Simulation summary

When a Ga atom (bonded to 4 O at 1.83 to 1.87 Å) (the 3rd highest in coupling of 3 such) in amorphous oxide of Ga and Zn in the atomic ratio 5:1 (defect-free, quenched sample 4) is calculated with HSE06 on r²SCAN geometries (remark: such values missed their lab check; a learned potential made the glass), the ⁷¹Ga quadrupole coupling constant (C_Q) is -17.7 MHz.
When a Ga atom (bonded to 4 O; 3.83 Å from the defect) at an O vacancy with one H 2.2 Å away (charge -1; as H on metal; the missing O was bonded to 3 Ga; the metals nearest to the vacant site are Ga at 1.5 Å, Ga at 1.6 Å, Ga at 2.2 Å, In at 3.2 Å and Ga at 3.4 Å) in amorphous oxide of In and Ga in the atomic ratio 1:5 is calculated with HSE06 on r²SCAN geometries (remark: such values missed their lab check; a learned potential made the glass; metals trap two of the electrons, and in HSE06 such forms are almost never as stable as charge +1), the ⁷¹Ga quadrupole coupling constant (C_Q) is 19.2 MHz.
When a Ga atom (bonded to 4 O; 3.84 Å from the defect) at interstitial H (charge +1; as a hydroxyl; nearest metals Zn at 2.4 Å, In at 2.7 Å, In at 2.8 Å, Zn at 2.9 Å and Ga at 3.2 Å) in amorphous InGaZnO_x (In/Ga/Zn molar ratio 1/4/1) is calculated with HSE06 on r²SCAN geometries (remark: such values missed their lab check; a learned potential made the glass), the ⁷¹Ga quadrupole coupling constant (C_Q) is 13.5 MHz.
When a Ga atom (bonded to 4 O; 3.12 Å from the defect) at an O vacancy (charge +2; the missing O was bonded to 2 Ga and 2 Zn; nearest metals Ga at 1.7 Å, Zn at 2.1 Å, Ga at 2.5 Å, Zn at 2.7 Å and Ga at 3.1 Å) in low-density a-InGaZnO4 (ρ = 4.75 g/cm³) is calculated with LAK on r²SCAN geometries (remark: such values missed their lab check; a learned potential made the glass; includes a lasting rearrangement of the glass; the sign means little, as η is near 1), the ⁷¹Ga quadrupole coupling constant (C_Q) is -8.7 MHz.
When a Ga atom (bonded to 4 O; 2.80 Å from the defect) at interstitial H (charge -1; as a hydroxyl; nearest metals Zn at 2.3 Å, In at 2.5 Å, Ga at 2.8 Å, In at 3.0 Å and Zn at 3.2 Å) in amorphous InGaZnO_x (In/Ga/Zn molar ratio 5/1/6) is calculated with LAK on r²SCAN geometries (remark: such values missed their lab check; a learned potential made the glass; it may ionize in a larger cell; metals trap two of the electrons, and in HSE06 such forms are almost never as stable as charge +1; includes a lasting rearrangement of the glass), the ⁷¹Ga quadrupole coupling constant (C_Q) is -7.6 MHz.
When a Ga atom (bonded to 4 O at 1.84 to 1.92 Å) in amorphous oxide of Ga and Zn in the atomic ratio 1:2 (defect-free, quenched sample 7) is calculated with HSE06 on r²SCAN geometries (remark: such values missed their lab check; a learned potential made the glass), the ⁷¹Ga quadrupole coupling constant (C_Q) is 14.8 MHz.
We ran HSE06 on r²SCAN geometries on a Ga atom (bonded to 4 O at 1.82 to 1.86 Å) in amorphous oxide of In and Ga in the atomic ratio 2:1 (defect-free, quenched sample 8) (remark: such values missed their lab check; a learned potential made the glass) and found that its ⁷¹Ga quadrupole coupling constant (C_Q) is 16.5 MHz.
When a Ga atom (bonded to 5 O at 1.89 to 2.00 Å) in a-Ga2O3 (defect-free, quenched sample 8) is calculated with HSE06 on r²SCAN geometries (remark: such values missed their lab check; a learned potential made the glass), the ⁷¹Ga quadrupole coupling constant (C_Q) is -16.9 MHz.
We ran HSE06 on r²SCAN geometries on a Ga atom (bonded to 4 O and 1 H; to 4 O without the defect; 1.79 Å from the defect) at an O vacancy with one H 2.5 Å away (charge -1; as H on metal; the missing O was bonded to 1 Ga and 3 Zn; the metals nearest to the vacant site are Ga at 1.6 Å, Zn at 1.6 Å, Zn at 1.7 Å, Zn at 2.5 Å and Ga at 3.2 Å) in amorphous oxide of Ga and Zn in the atomic ratio 1:5 (remark: such values missed their lab check; a learned potential made the glass; metals trap two of the electrons, and in HSE06 such forms are almost never as stable as charge +1) and found that its ⁷¹Ga quadrupole coupling constant (C_Q) is 22.8 MHz.
When a Ga atom (bonded to 5 O; 3.78 Å from the defect) at an O vacancy (charge 0; the missing O was bonded to 1 In and 2 Ga; nearest metals Ga at 1.6 Å, Ga at 1.6 Å, In at 2.3 Å, Ga at 3.5 Å and Ga at 3.8 Å) in amorphous InGaZnO_x (In/Ga/Zn molar ratio 2/3/1) is calculated with LAK on r²SCAN geometries (remark: such values missed their lab check; a learned potential made the glass), the ⁷¹Ga quadrupole coupling constant (C_Q) is 17.6 MHz.
When a Ga atom (bonded to 4 O; 3.06 Å from the defect) at interstitial H (charge -1; as a hydroxyl; nearest metals Zn at 2.2 Å, Zn at 2.5 Å, Ga at 2.5 Å, Ga at 2.7 Å and Ga at 2.7 Å) in amorphous oxide of Ga and Zn in the atomic ratio 2:1 is calculated with LAK on r²SCAN geometries (remark: such values missed their lab check; a learned potential made the glass; the structure isn't a minimum in HSE06; metals trap two of the electrons; includes a lasting rearrangement of the glass), the ⁷¹Ga quadrupole coupling constant (C_Q) is 15.8 MHz.
When a Ga atom (bonded to 5 O at 1.84 to 2.05 Å) in amorphous oxide of In and Ga in the atomic ratio 1:2 (defect-free, quenched sample 5) is calculated with DFT-r2SCAN (remark: such values missed their lab check; a learned potential made the glass), the ⁷¹Ga quadrupole coupling constant (C_Q) is -14.9 MHz and the electric field gradient asymmetry parameter is 0.18.
We ran LAK on r²SCAN geometries on a Ga atom (neighbours O at 1.83, 1.84 and 1.85 Å; H at 1.68 Å; nearest metal In at 2.89 Å; 1.68 Å from the defect) at an O vacancy holding two H (charge +2; as one H on metal and a hydroxyl; the missing O was bonded to 2 In and 1 Ga; nearest metals Ga at 1.8 Å, In at 2.0 Å, In at 2.3 Å, In at 3.2 Å and In at 3.5 Å) in amorphous In-Ga-Zn oxide (In:Ga:Zn = 10:1:1) (remark: such values missed their lab check; a learned potential made the glass) and found that its ⁷¹Ga quadrupole coupling constant (C_Q) is 19.6 MHz and its electric field gradient asymmetry parameter is 0.85.
When a Ga atom (bonded to 4 O; 3.83 Å from the defect) at an O vacancy (charge 0; the missing O was bonded to 1 In and 2 Zn; nearest metals Zn at 1.6 Å, Zn at 1.6 Å, In at 2.1 Å, Zn at 2.8 Å and In at 3.0 Å) in amorphous InGaZnO_x (In/Ga/Zn molar ratio 1/1/2) is calculated with HSE06 on r²SCAN geometries (remark: such values missed their lab check; a learned potential made the glass), the ⁷¹Ga quadrupole coupling constant (C_Q) is -19.6 MHz.
When a Ga atom (bonded to 4 O; 3.47 Å from the defect) at an O vacancy (charge 0; the missing O was bonded to 4 Zn; nearest metals Zn at 1.6 Å, Zn at 1.7 Å, Zn at 1.8 Å, Zn at 1.8 Å and Ga at 3.5 Å) in amorphous InGaZnO_x (In/Ga/Zn molar ratio 1/1/4) is calculated with LAK on r²SCAN geometries (remark: such values missed their lab check; a learned potential made the glass), the ⁷¹Ga quadrupole coupling constant (C_Q) is -9.3 MHz.
When a Ga atom (bonded to 6 O; 3.71 Å from the defect) at interstitial H (charge -1; as H on metal; nearest metals In at 1.8 Å, In at 1.9 Å, In at 3.0 Å, In at 3.1 Å and In at 3.1 Å) in amorphous In-Ga oxide (In:Ga = 3:1) is calculated with DFT-r2SCAN (remark: such values missed their lab check; a learned potential made the glass; usually not the lowest form at this charge), the ⁷¹Ga quadrupole coupling constant (C_Q) is -27.2 MHz and the electric field gradient asymmetry parameter is 0.39.
We ran DFT-r2SCAN on a Ga atom (bonded to 4 O; 3.72 Å from the defect) at interstitial H (charge +1; as a hydroxyl; nearest metals Ga at 2.4 Å, Zn at 2.4 Å, Ga at 2.7 Å, Ga at 2.7 Å and Zn at 2.9 Å) in amorphous oxide of Ga and Zn in the atomic ratio 1:1 (remark: such values missed their lab check; a learned potential made the glass; includes a lasting rearrangement of the glass) and found that its ⁷¹Ga quadrupole coupling constant (C_Q) is -12.1 MHz and its electric field gradient asymmetry parameter is 0.85.
We ran HSE06 on r²SCAN geometries on a Ga atom (bonded to 4 O; 3.59 Å from the defect) at interstitial H (charge -1; as H on metal; nearest metals Zn at 1.7 Å, Zn at 1.7 Å, Ga at 2.9 Å, Zn at 3.1 Å and Ga at 3.4 Å) in amorphous InGaZnO_x (In/Ga/Zn molar ratio 1/3/6) (remark: such values missed their lab check; a learned potential made the glass; usually not the lowest form at this charge) and found that its ⁷¹Ga quadrupole coupling constant (C_Q) is 14.1 MHz.
When a Ga atom (bonded to 4 O; 3.45 Å from the defect) at an O vacancy (charge 0; the missing O was bonded to 1 In and 2 Zn; nearest metals Zn at 1.7 Å, Zn at 1.8 Å, In at 1.8 Å, In at 3.2 Å and Ga at 3.5 Å) in amorphous In-Ga-Zn oxide (In:Ga:Zn = 3:1:2) is calculated with LAK on r²SCAN geometries (remark: such values missed their lab check; a learned potential made the glass), the ⁷¹Ga quadrupole coupling constant (C_Q) is 19.3 MHz.
We ran LAK on r²SCAN geometries on a Ga atom (bonded to 4 O; 3.85 Å from the defect) at interstitial H (charge +1; as a hydroxyl; nearest metals Zn at 2.4 Å, In at 2.5 Å, Zn at 2.6 Å, Ga at 2.8 Å and Zn at 3.5 Å) in amorphous InGaZnO_x (In/Ga/Zn molar ratio 1/3/2) (remark: such values missed their lab check; a learned potential made the glass) and found that its ⁷¹Ga quadrupole coupling constant (C_Q) is 20.3 MHz.
When a Ga atom (with a share of the trapped electrons; neighbours O at 1.90, 1.92 and 1.98 Å; nearest metal In at 2.69 Å; 2.34 Å from the defect) at interstitial H (charge -1; as a hydroxyl; nearest metals Ga at 2.3 Å, In at 2.5 Å, Ga at 2.5 Å, In at 2.6 Å and In at 2.9 Å) in amorphous InGaZnO_x (In/Ga/Zn molar ratio 3/2/1) is calculated with LAK on r²SCAN geometries (remark: such values missed their lab check; a learned potential made the glass; metals trap two of the electrons, and in HSE06 such forms are almost never as stable as charge +1; includes a lasting rearrangement of the glass; the sign means little, as η is near 1), the ⁷¹Ga quadrupole coupling constant (C_Q) is 24.3 MHz and the electric field gradient asymmetry parameter is 0.99.
When a Ga atom (bonded to 4 O; 3.44 Å from the defect) at an O vacancy holding one H (charge +1; as H on metal; the missing O was bonded to 1 In and 2 Ga; nearest metals Ga at 1.9 Å, Ga at 1.9 Å, In at 2.4 Å, In at 3.4 Å and Ga at 3.5 Å) in amorphous In-Ga oxide (In:Ga = 1:1) is calculated with LAK on r²SCAN geometries (remark: such values missed their lab check; a learned potential made the glass), the ⁷¹Ga quadrupole coupling constant (C_Q) is 17.1 MHz.
We ran LAK on r²SCAN geometries on a Ga atom (neighbours O at 1.91, 1.96, 1.97, 1.98 and 2.18 Å; H at 1.76 Å; nearest metal Zn at 2.91 Å; 1.76 Å from the defect) at interstitial H (charge -1; as H on metal; nearest metals Ga at 1.8 Å, In at 1.9 Å, Zn at 3.0 Å, In at 3.4 Å and In at 3.4 Å) in amorphous InGaZnO_x (In/Ga/Zn molar ratio 3/1/1) (remark: such values missed their lab check; a learned potential made the glass; usually not the lowest form at this charge) and found that its ⁷¹Ga quadrupole coupling constant (C_Q) is 12.8 MHz and its electric field gradient asymmetry parameter is 0.39.
We ran LAK on r²SCAN geometries on a Ga atom (neighbours O at 1.80, 1.84 and 1.92 Å; H at 1.59 Å; nearest metal Ga at 2.79 Å; 1.59 Å from the defect) at an O vacancy holding one H (charge -1; as H on metal; the missing O was bonded to 1 In and 2 Ga; nearest metals Ga at 1.9 Å, In at 2.0 Å, Ga at 2.5 Å, Zn at 2.7 Å and In at 3.1 Å) in amorphous InGaZnO_x (In/Ga/Zn molar ratio 1/2/1) (remark: such values missed their lab check; a learned potential made the glass; metals trap two of the electrons, and in HSE06 such forms are almost never as stable as charge +1; includes a lasting rearrangement of the glass) and found that its ⁷¹Ga quadrupole coupling constant (C_Q) is 22.2 MHz and its electric field gradient asymmetry parameter is 0.50.